Within DFT (r2SCAN), monoclinic Ca8 Mn3 N8 (010) (space group C2/m, no. 12) is found to have a work function of 2.81 eV.

Within hybrid DFT (HSE06), Hf15TcO32 (space group Cm) is found to have a theoretical band gap of 3.10 eV.

thortveitite-type scandium digermanate (110) (space group C2/m, no. 12) was studied in band alignment in G0W0 (on r2SCAN's bands), where its ionisation energy by G0W0 at the most stable face equals 9.46 eV and its electron affinity by G0W0 at the most stable face equals 2.27 eV.

orthorhombic Cd1 Cs2 Te2 (space group Ibam, no. 72) was studied in DD-RSH-CAM with spin-orbit coupling, where its theoretical band gap equals 3.43 eV.